reaction Mo((CH3)3CN)2(N(CH3)2)2* + H* → Mo((CH3)3CN)2(N(CH3)2)* + HN(CH3)2* on Mo(110) precovered with 4.6 H per nm², 1.75 nm² cell by harmonic transition-state theory on r2SCAN+rVV10//rev-vdW-DF2 (remark: the same calculation in rev-vdW-DF2 missed its lab check on clean surfaces' barriers; the barrier may be too low, as DFT didn't follow the whole path; DFT didn't follow the whole path; may be too fast, as any rise to the separated fragments isn't counted) → log10 of the forward reaction rate per site in s⁻¹ at unit coverages and 200 °C -4.5, log10 of the forward reaction rate per site in s⁻¹ at unit coverages and 300 °C -1.3, log10 of the forward reaction rate per site in s⁻¹ at unit coverages and 400 °C 0.9
quartz (silicon dioxide) [#154], carbon at an interstitial site (Cᵢ), net spin 0 μB at charge +2 and 1 μB at charge +1 by HSE06 (remark: the same atoms are lower as another defect; one charge is never the lowest (negative U)) → transition level ε(+/2+) measured from the VBM 2.96 eV, transition level ε(+/2+) measured down from the CBM 4.87 eV
gas-phase reaction HF + Si(OCH3)(OSiH3)3 → Si(OH)(OSiH3)3 + CH3F, second reactant: a molecular model of a methoxy group; surface modeled: silica by r2SCAN-D4//ωB97X-D3(BJ) (remark: not checked against measurements) → activation enthalpy at 298 K relative to the separated reactants on the singlet surface 224.4 kJ mol⁻¹
gas-phase dissociative ionization e⁻ + SnMe2(OH) → SnMe(OH)⁺ + CH3 + 2 e⁻ by B2GP-PLYP-D3(BJ)//ωB97X-D3(BJ) (remark: not checked against measurements) → thermochemical reaction threshold ΔE(0 K) 9.37 eV
the fcc Cu(111) / Sc-terminated CrB-type ScSi(010) junction, listed from the bottom up, matched at 16:6 surface cells, strained by up to 0.9%, each crystal's close-packed rows turned from the last one's by 5° by RPBE (remark: the same calculation in r2SCAN missed its lab check; an idealized interface) → W_ad of the Cu/ScSi interface with Cu below 1.49 J/m^2
surface-hydroxylated hexagonal La₂O₃(0001) with a rearranged, OH-bearing structure, after replacement of 0.8 × 10¹⁴ OH/cm² with Br, reaction OH(surface) + HBr(g) → Br(surface) + H2O(g), 1.20 nm² cell by RPBE//r2SCAN+rVV10 (remark: not checked against measurements) → avg. reaction energy, zero to current coverage -1.14 eV
the product complex of the gas-phase ligand exchange AlF3 + Al(C2H5)3 → Al(C2H5)F2 + Al(C2H5)2F, singlet by ωB97X-D3(BJ) → entropy change from the isolated reactants at 298 K and 1 bar -174.0 J/(mol K), internuclear distance R(F–Al) of the additional bond between the two reactant fragments 1.86 Å, Mayer bond index of the additional F–Al bond joining the two reactants 0.53, Hirshfeld partial charge summed over the first reactant's atoms -0.08 e
C₂H₂_ad → 2 CH_ad on Co/Si-terminated CoSi(100) by r2SCAN+rVV10//rev-vdW-DF2 (remark: not checked against measurements; the slab's lower magnetic state isn't used) → reaction energy E_rxn, non-interacting separate adsorbates -0.16 eV
Si(CH₃)₃(OC(CF₃)(CHC(CF₃)(O)))(ads) on Ir(111) by r2SCAN+rVV10//rev-vdW-DF2 (remark: the same calculation in rev-vdW-DF2 missed its lab check on binding energies) → harmonic Gibbs free energy of adsorption at 10 Pa and 200 °C -1.18 eV, harmonic Gibbs free energy of adsorption at 10 Pa and 300 °C -0.84 eV, harmonic Gibbs free energy of adsorption at 10 Pa and 400 °C -0.50 eV
zirconium disilicide [#63], zirconium vacancy (VZr) by PBEsol + transition-state theory with r2SCAN vibrations (remark: the same calculation in r2SCAN missed its lab check on diffusion in compounds; a lower path may exist) → log10(D_defect,c / cm² s⁻¹) at 300 °C -45.7
gas-phase dissociative electron attachment e⁻ + ZnMeCl → ZnMe + Cl⁻ by PBE0-D3(BJ)//ωB97X-D3(BJ) (remark: not checked against measurements) → thermochemical reaction threshold ΔE(0 K) 1.10 eV
clean C54-TiSi₂(001) slab, C atom (in C4F3; bonded to 2 C, and to Si and Ti of the surface) of reacted hexafluorobutadiene (split into C4F3 (on Si and Ti) and 3 × F (on Ti)), coverage 0.64 per nm² by PBEsol ΔSCF on r2SCAN+rVV10 geometries (remark: not checked against measurements; the thin slab distorts; the surface is metastable, as it has a lower form; other products may be lower) → core-level C 1s binding-energy shift (relative to C bonded to 2 C and F in gaseous C4F6, after adding the adsorbate-free surface's work function) -6.47 eV
gaseous HfH4, name: hafnium tetrahydride by ωB97M-V without VV10//ωB97X-D3(BJ) → dipole moment μ 0.00 D
Zr(NEtMe)4 adsorbed on Si(100)-(2×1), with one F on each dimer atom, coverage 0.42 per nm², intact by r2SCAN+rVV10 (remark: partly dissociated, with a bond stretched by over 18%; at best metastable, as a reacted form is lower in r2SCAN+rVV10) → adsorbate charge state from Bader charge analysis (net charge, electron gain negative) 0.16 e, adsorption-induced change in vacuum level, ΔE_vac -0.98 eV
a-InGaZnO₄, O atom (bonded to 3 Ga; 2.65 Å from the defect) at an O vacancy (charge +2; the missing O was bonded to 2 Ga and 1 Zn; nearest metals Zn at 1.6 Å, Ga at 2.3 Å, Ga at 2.3 Å, Ga at 2.6 Å and Ga at 3.2 Å) by LAK on r2SCAN geometries (remark: such values missed their lab check; a learned potential made the glass) → oxygen-17 quadrupolar coupling C_Q 4.30 MHz
amorphous In-Zn oxide (In:Zn = 1:2), In atom (bonded to 4 O; to 5 O without the defect; 2.41 Å from the defect) at an O vacancy (charge +2; the missing O was bonded to 3 In and 2 Zn; nearest metals Zn at 2.2 Å, In at 2.4 Å, In at 2.4 Å, Zn at 2.4 Å and In at 2.6 Å) by r2SCAN (remark: such values missed their lab check, which had only other elements; a learned potential made the glass) → ¹¹⁵In quadrupolar coupling constant C_Q 175 MHz, asymmetry parameter η of the electric field gradient tensor 0.77